DFT results

ωB97M-V/SMD//B3LYP-D4 with no outer waters gives the aqueous conversion of [CoF(OH)(H2O)4]⁺ (octahedral, singlet) to [CoF(OH)(H2O)4]⁺ (octahedral, quintet) (remark: not checked against measurements) a standard Gibbs energy change at 25 °C of 2.9 kJ mol⁻¹.

optB88-vdW//PBE0-D3(BJ) gives the gas-phase reaction SiH2Br2 → SiHBr2 + H (remark: not checked against measurements) a Δ_rH(298 K) of 358.5 kJ mol⁻¹.

DFT (PBEsol) gives perovskite CaTiO3 with 2 Ga substituting for Ti and 1 O vacancy per 8 formula units (unstressed, most stable arrangement identified, Pm space group, pseudo-cubic notation with a ≤ b ≤ c) (remark: not checked against measurements; includes local shifts around the defects) a mean Ti polar displacement along the a axis of 0.032 Å, an avg. Ti polar shift ∥ b of 0.009 Å and a mean Ti polar displacement ⟨u_c⟩ of 0.000 Å.

ωB97M-V//r2SCAN+rVV10 predicts that the reaction Sr* + F* + CH3OH(g) → Sr(OCH3)* + HF(g) at a top Sr atom (originally bonded to 7 F) on SrF2(111) (1.29 nm² cell) (remark: not checked against measurements) has a reaction energy of ligand uptake of 0.88 eV.

HSE06//r2SCAN+rVV10 gives the removal of one surface atom as AlBr3(g) on restructured amorphous Al2O3 bearing OH groups, of which 5.4 per nm² have been replaced with bromine (1.11 nm² supercell) (remark: not checked against measurements; a rebuilt layer, which a real surface needn't reach; an upper bound; one patch of a glass that a learned potential made) a ΔE_removal at the most favorable site found, with any ligands drawn from the surface of 4.14 eV.

transition-state theory with Eckart tunneling on ωB97M-V//ωB97X-D3(BJ) predicts that gas-phase ligand exchange between Si(CH3)3(N(CH3)2) and Zn(C2H5)2 to give Si(CH2CH3)(CH3)2(N(CH3)2) and Zn(C2H5)(CH3) (remark: not checked against measurements) has a log10 P_rxn (per collision, T = 100 °C, high-pressure limit) of -29.8, a log10 P_rxn (per collision, T = 200 °C, high-pressure limit) of -25.3, a log10 P_rxn (per collision, T = 300 °C, high-pressure limit) of -22.3 and a log10 P_rxn (per collision, T = 400 °C, high-pressure limit) of -20.2.

r2SCAN ΔSCF gives an O atom (of a hydroxyl; neighbours Ga at 1.89 Å (which has 4 O), Zn at 2.02 Å (4 O); H at 0.973 Å; 0.97 Å from the defect) at interstitial H (charge +1; as a hydroxyl; nearest metals Ga at 2.4 Å, Zn at 2.5 Å, Ga at 2.7 Å, Ga at 3.4 Å and Zn at 3.5 Å) in low-density amorphous structure of InGaZnO4 at 5.24 grams per cubic centimetre (remark: a learned potential made the glass; without the cell's charged background, about 0.2 eV higher per unit of positive charge) an O 1s core-level binding energy shift relative to the O average in the defect-free film of 1.35 eV.

PBEsol + dilute-defect thermodynamics gives Ni3Si (trinickel silicide) (space group Pm-3m, cubic) (Ni excess of 0.2 at.%) (remark: the same calculation in r2SCAN missed its lab check on diffusion in compounds; uses lower magnetic states in which it wasn't relaxed) an E_a = E_f + E_m for diffusion mediated by Ni antisite-vacancy pairs at 300 °C, effective value of 3.30 eV.

ωB97M-V/SMD//B3LYP-D4 predicts that the aqueous cleavage of the Ge-Ge bond of GeH(GeH3)2-GeH3 (a cluster model of germanium) by HF (3 further explicit waters, etchant at 1 mol/L, direct path with no adduct) (remark: this method missed its lab check; ωB97M-V's barriers for Ge and SiGe are far above those from measured etch rates) has a ΔG‡ component at 25 °C from the electronic energy in vacuum of 155.8 kJ mol⁻¹, a solvation part of ΔG_act (continuum model, T = 25 °C) of -34.2 kJ mol⁻¹, a ZPE part of the Gibbs barrier (25 °C) of -6.6 kJ mol⁻¹, a thermal correction to ΔH‡ at 25 °C (ZPE not included) of 2.2 kJ mol⁻¹ and a −TΔS‡ at 25 °C of 47.4 kJ mol⁻¹.

r2SCAN with spin–orbit coupling + Boltzmann transport with a constant relaxation time gives Zr2Ni2Sn (space group P4_2/mnm, tetragonal) (crystal structure from r2SCAN) (remark: the same calculation in r2SCAN missed its lab check on Hall coefficients for a constant mean free path; the mean Hall coefficient's sign depends on the scattering that is assumed) an ordinary R_H at 295 K (H ∥ a, low-field limit, negative if electron-like) of -0.761 ×10⁻¹⁰ m³/C, a low-field ordinary Hall coefficient R_H at 295 K for B ∥ c of -1.87 ×10⁻¹⁰ m³/C and an ordinary Hall coefficient R_0 in the weak-field limit at 295 K, averaged over directions (negative for electron-like carriers) of -1.13 ×10⁻¹⁰ m³/C.

HSE06 ΔSCF on r2SCAN+rVV10 geometries gives a Cl atom (bonded to Al) of intact adsorbed AlMe2Cl on fluorine-terminated (101) surface of α-cristobalite SiO2 with 4.9 F atoms/nm² (0.61 nm⁻² coverage) (remark: not checked against measurements) a core-level Cl 2p3/2 binding-energy shift (relative to Cl bonded to Al in gaseous AlMe2Cl) of -0.76 eV.

r2SCAN+rVV10 predicts that AlN (wurtzite), Li content 8.33% and Si content 16.7% of cation sites (zero pressure, one Al36Si8Li4N48 SQS) (remark: this method missed its lab check) has an electromechanical coupling coefficient k_t² of 6.0 %.

ωB97X-D3(BJ) gives the reactant complex of the gas-phase reaction Al(CH3CH(CH3)O)(CH3)2 + Si(NH2)4 → Al(CH3CH(CH3)O)(CH3)(NH2) + Si(CH3)(NH2)3 (singlet; second reactant: a molecular model of an amino group; surface modeled: silicon nitride) an interatomic distance R(Al-C) for the bond cleaved during the reaction of 1.97 Å, an aluminum-carbon bond order from Mayer analysis for the bond that the reaction breaks of 1.05, an interatomic distance R(Si-N) for the bond cleaved during the reaction of 1.80 Å, a silicon-nitrogen bond order from Mayer analysis for the bond that the reaction breaks of 0.92, a separation of the aluminum and nitrogen atoms between which the reaction forms a bond of 2.05 Å and a Mayer bond order for the aluminum–nitrogen bond established in the course of the reaction of 0.55.

optB86b-vdW on r2SCAN geometries predicts that Ti migration by the vacancy mechanism in CuAl2 (space group I4/mcm) (on Al's site, paired with a vacancy of Al, rich limits set by the pure elements or spontaneous vacancies, ignoring other compounds) (remark: the same calculation in r2SCAN missed its lab check; diffusion in real samples may be far faster) has an activation energy of diffusion with equilibrium vacancies, Cu-rich of 1.74 eV and an activation energy of diffusion with equilibrium vacancies, Al-rich of 1.98 eV.

rev-vdW-DF2 gives cyclo[CCHCHCHCH] adsorbed on Al-terminated Al3Ti(110) (remark: this method missed its lab check) a formation energy relative to CH4(g) and H2(g) of 5.83 eV.

BEEF-vdW on rescaled rev-vdW-DF2 geometries gives Al-terminated RuAl(100) with one Ru atom 4.3 Å below the surface replaced by Si (remark: the same calculation in rev-vdW-DF2 missed its lab check on pure metals) a ΔE_sub (Si from Si(s), Ru to Ru(s)) of 0.75 eV.

ωB97X-D3(BJ) predicts that the gas-phase protolysis MoO2F2 + CH3OH → MoO2(CH3O)F + HF has a r(Mo–O) for the bond formed in the first product of 1.84 Å, a Mayer bond index for the Mo-O bond formed in the first product of 0.93, a Hirshfeld charge q(Mo) in the first product of 1.04 e, a length of the new hydrogen–fluorine bond in the second reaction product of 0.93 Å and a MBO(H–F) for the new bond in the second product of 0.97.

r2SCAN-D4/SMD//B3LYP-D4 with no outer waters gives the aqueous conversion of [Cu(C2HO4)(H2O)2] (roughly seesaw, singlet, ligand bound by 2 carboxyl O, protonated at carboxyl O) to [Cu(C2HO4)(H2O)] (T-shaped, singlet, ligand bound by 2 carboxyl O, protonated at carboxyl O) (balanced by liquid water; ligand, in any protonation state: oxalate) (remark: not checked against measurements) a standard Gibbs energy change at 25 °C of -0.4 kJ mol⁻¹.

ωB97X-D3(BJ) predicts that gaseous SiH(NHtBu)⁺ (doublet, cation of: (tert-butylamido)hydridosilicon) has an energy of zero-point vibrations of 3.995 eV.

ωB97X-D3(BJ) predicts that the gas-phase insertion TiCpCl3 + SiH2 → Ti(SiH2Cl)CpCl2 has a Hirshfeld charge of the titanium atom in the product of 0.27 e and a Hirshfeld charge of the silicon atom in the product of 0.18 e.

ωB97M-V//ωB97X-D3(BJ) gives gaseous IrF2(OH)⁻ (doublet, anion of: difluoro(hydroxo)iridium) an electronic energy of the quartet relative to the doublet of 0.17 eV.

PBEsol on HSE06 geometries gives a vacancy of Sn in rutile SnO2 (space group P42/mnm) (charge -3, spin 1/2, about C1 symmetry, nucleus: Sn with 6 O at 2.06 to 2.07 Å, 3.56 Å from the atom with the most spin) (remark: the isotropic part lacks core polarization) an isotropic component of the tin-119 hyperfine tensor of 32.5 MHz and an anisotropic ¹¹⁹Sn hyperfine coupling constant b (A∥ = a + 2b) of -0.89 MHz.

DFT (PBEsol) gives NaPt3O4 (space group Pm-3n) (r2SCAN structure) an average Fermi velocity of 6.74 ×10⁵ m/s.

r2SCAN+rVV10 predicts that one He atom in fluorinated silicate glass (SiOF) containing 7 at.% F (Si36F8O68 cell) (one amorphous cell, at its Si12O12 ring bottleneck, nearest atom 2.53 Å from the center in the gas-free matrix, minimum penetrant–matrix distance He–O 2.60 Å) (remark: the glass is a bond-switching model) has a jump length across the barrier of 5.1 Å, a greatest start-to-end displacement of an atom of the glass matrix in the activated hop of 0.1 Å, a migration energy E_m for that individual jump from its shallower side, computed with coarser settings of 0.04 eV and an energy barrier for that single jump from its lower-energy side at coarser settings of 0.07 eV.

PBEsol + Boltzmann transport with a constant mean free path predicts that CuBe2 (space group Fd-3m, cubic) (crystal structure from r2SCAN) (remark: not checked against measurements) has a three-axis-averaged transverse orbital Δρ/ρ(0) at Bℓ = 100 T nm (ℓ the mean free path) of 1.3 %, a three-axis-averaged transverse orbital Δρ/ρ(0) at Bℓ = 1000 T nm (ℓ the mean free path) of 37 %, an orbital contribution to the longitudinal magnetoresistance at Bλ = 100 T nm, averaged over x, y and z of 0.61 % and an orbital contribution to the longitudinal magnetoresistance at Bλ = 1000 T nm, averaged over x, y and z of 10 %.

r2SCAN on HSE06 geometries gives a vacancy of N in wurtzite AlN (space group P63mc) (charge 0, spin 1/2, about Cs symmetry, nucleus: Al with 3 N at 1.89 to 1.93 Å, 3.12 Å from the atom with the most spin, mean of 3 alike) a ²⁷Al C_Q of 6.77 MHz and a net unpaired spin inside the atomic Voronoi polyhedron of 0.153 electrons.

r2SCAN-D4/SMD//B3LYP-D4 gives the aqueous-phase reaction between Si(OH)3(CH3) and HF forming SiF(OH)2(CH3) and H2O (solutes in molecular (undissociated) form, 1 M in pure water, implicit solvation only) (remark: checked against only a few measurements; the continuum hydrates HF too weakly) a ΔG at 25 °C of -40.9 kJ mol⁻¹.

rev-vdW-DF2 predicts that I in place of one Si atom 2.6 Å below the Si-terminated MnP-type RhSi(011) surface (axes b < a < c) has a vertical offset of I above the highest atoms of the clean substrate of -2.34 Å, an off-center displacement of I of 0.22 Å, a distance between I and the closest Rh atom of 2.57 Å, a distance between I and the closest Si atom of 2.94 Å, a partial charge on I from Bader analysis of 0.31 e and a maximum host-atom displacement Δr_max of 0.54 Å.

HSE06 on r2SCAN+rVV10 geometries predicts that TiO2 (α-PbO2 prototype, 8 f.u.) with 1 Nd-for-Ti and 1 Ta-for-Ti substitutions (most stable configuration found, fully relaxed cell, P1 symmetry) (remark: not checked against measurements; the α-PbO2-type cell is partly reconstructed; the α-PbO2-type cell's phonons weren't tested; 4f levels left out) has a theoretical electronic band gap of 4.19 eV.

ωB97M-V/SMD//B3LYP-D4 predicts that the intermediate in the aqueous cleavage of the Si-O bond of Si(OH)3-OGe(OH)3 (a cluster model of SiGe's oxide) by OH⁻ (3 further explicit waters, etchant at 1 mol/L, associative path; at this point: adduct) has a Si–O(leaving group) Wiberg bond index of 0.50, an IAO net charge q(Si) of the central atom of 1.86 e and a charge of the departing O atom in the intrinsic atomic orbital basis of -0.96 e.

PBE0-D3(BJ)/SMD//B3LYP-D4 predicts that the HF-promoted aqueous-phase hydrolysis of the Si-O linkage in the Si(OSiH3)2F-OSiH3 cluster representing SiO2 (3 additional explicit waters, etchant concentration 1 mol/L, associative mechanism, alternative to the lowest-energy path located) (remark: this method missed its lab check) has a Gibbs free energy of activation ΔG‡ at 25 °C for the greatest climb from the reactants or any previously reached minimum of 68.2 kJ mol⁻¹.

rev-vdW-DF2 predicts that the loss of one H atom from adsorbed CH3CCHCCH2 to the Ni/Si-terminated NiSi(111) surface, leaving CH3CCHCCH* and H* (remark: not checked against measurements) has a reaction energy relative to isolated adsorbed species, without coadsorbate interactions of -0.22 eV.